α-cristobalite SiO2(101) with a single-silanol density of 4.9 nm⁻², band of the rock of CH3 bonded to Si (the highest in wavenumber of 3 such; 2 modes per cell) at the reacting site after the step O-H* + SiMe3(OEt) → O-SiMe2(OEt)* + CH4, cell area 1.6 nm²
functional: rev-vdW-DF2
remark: not checked against measurements; the product may have lower forms
infrared intensity (per cell, field normal to the surface): 21 km/mol

(110)-oriented silicon with hydrogen surface termination outside the reaction site, band of the bend of SiH bonded to three Si (the lower in wavenumber of 2 such; one mode per cell) at the reacting site after the step Si2H6(g) → SiH3* + SiH3* (at two bonded surface atoms (bare Si and bare Ge)), cell area 1.3 nm²
functional: r²SCAN+rVV10
remark: not checked against measurements; the product may have lower forms
infrared intensity (per cell, field normal to the surface): 0.7 km/mol

NH2/NH-terminated β-Si3N4(0001) (6.0 NH2 nm⁻², 6.0 NH nm⁻²), band of the rock of CH2 bonded to two C (mixed with the bend of CH bonded to two C and Ru; the lower in wavenumber of 2 such; one mode per cell) at the reacting site after the step Ru(chd)(CO)3 → Ru(chd)(CO)2* + CO (chd = 1,3-cyclohexadiene), cell area 1.5 nm²
functional: r²SCAN+rVV10
remark: not checked against measurements; the product may have lower forms
infrared intensity (per cell, field normal to the surface): 14 km/mol